Simulation summary

r²SCAN ΔSCF on r²SCAN+rVV10 geometries predicts that a surface Hf atom (bonded to 6 O, and to O of the adsorbate; 1.6 Å below the adsorbate-free surface's top heavy atom) beside the adsorbed product of the step O-H* + Hf(MeCp)2Me(OMe) → O-Hf(MeCp)Me(OMe)* + MeCpH on surface-hydroxylated m-HfO$_2$($\bar{1}$11) (2.3 OH_t and 2.3 OH_br per nm²) (0.76 nm⁻² coverage) (remark: its lab check passed, but had no case like this; the product may have lower forms; less sure for a transition metal in a compound) has a binding energy offset of the hafnium 4f7/2 photoemission peak from the substrate's own peak of 0.15 eV, a Hf 4f7/2 initial-state shift vs. the substrate line of 0.06 eV and a final-state relaxation term in BE(Hf 4f7/2) − BE(substrate Hf 4f7/2) of 0.09 eV.